Simulation summary

According to HSE06, the Sr–W complex (SrHf–WHf) in m-HfO₂ (charge -2, spin 1, about C1 symmetry, nucleus: Hf with 7 O at 2.06 to 2.26 Å, 3.4 Å from the atom with the most spin) (remark: hardly checked against measurements for such a metal; the isotropic part lacks core polarization) has a smallest-magnitude principal value of the ¹⁷⁷Hf hyperfine tensor of 5.91 MHz, an intermediate-magnitude principal value of the ¹⁷⁷Hf hyperfine tensor of 6.36 MHz and a principal component of A(¹⁷⁷Hf) with the largest absolute value of 6.68 MHz.